First-principles data

We ran RPBE//rev-vdW-DF2 on the reaction RuCp(CO)* → Ru(Cp)* + CO* on Ru(10-15) and found that its transition-state energy relative to the adsorbed reactant is 0.25 eV. We ran r²SCAN on near-interfacial O_i defect in an a-Al2O3/a-InGaZnO4 stack (on the a-InGaZnO4 side, 1.5 Å from interface 1, bonds: 1 O at charge +2, 1 Al and 1 Ga at charge -2) (remark: one site in one model; includes a wider rearrangement of the stack; not converged with the cell's size; the same calculation in HSE06 missed its lab check) and found that its effective electron correlation energy, U_eff, of the defect in charge state +1 is 0.71 eV. When the reaction O-H* + Si(nPr)Cl3 → O-Si(nPr)Cl2* + HCl (first ligand exchange) on OH-covered a-SiO2 with 4.1 OH nm⁻² (surface cell area 1.45 nm²) is calculated with transition-state theory on ωB97M-V//r2SCAN+rVV10 (remark: r2SCAN+rVV10 missed its lab check on barriers; a higher saddle may lie on the way; one patch of a glass that a learned potential made), the decadic logarithm of the rate per available site in 1/s, from the gas phase over the barrier, at 1 Torr and 100 °C is -8.5, the decadic logarithm of the rate per available site in 1/s, from the gas phase over the barrier, at 1 Torr and 200 °C is -7.0, the decadic logarithm of the rate per available site in 1/s, from the gas phase over the barrier, at 1 Torr and 300 °C is -6.0, the decadic logarithm of the rate per available site in 1/s, from the gas phase over the barrier, at 1 Torr and 400 °C is -5.3, the base-10 logarithm of the rate constant (s⁻¹) at 100 °C, with the adsorbed state as the initial state is -6.6 and the base-10 logarithm of the rate constant (s⁻¹) at 200 °C, with the adsorbed state as the initial state is -2.8. When gaseous YClBr (name: bromochloroyttrium) is calculated with ωB97M-V//ωB97X-D3(BJ) (remark: not checked against measurements), the adiabatic ionisation potential (AIP) is 6.55 eV.